[HSE06] MnPd9Au2 (P4/mmm), Zn on the Au site (Zn_Au), 1-in-4 replacement (remark: doubtful): net spin magnetization integrated over the cell = 13.74 μ_B
[r2SCAN+rVV10] B-ditantalum pentoxide, Cd on the Ta site (Cd_Ta), 1-in-8 replacement: net spin magnetization integrated over the cell = 3 μ_B, largest atomic spin magnetic moment = 1.135 μ_B